Computed values

SbAsTa2O8 (P1) by HSEsol → theoretical smallest valence-to-conduction band gap at the same k-point 3.638 eV